Computed values

RPBE//rev-vdW-DF2 predicts that cyclo[C(CHCH2)CHCHCHCH] adsorbed on Ru(10-11) (remark: the same calculation in rev-vdW-DF2 missed its lab check) has a formation energy relative to CH4(g) and H2(g) of 7.38 eV.
r2SCAN+rVV10//rev-vdW-DF2 predicts that the reaction OH* → H* + O* on Al/Ir-terminated IrAl(110) (remark: the same calculation in rev-vdW-DF2 missed its lab check) has an activation energy from the adsorbed reactant of 0.96 eV.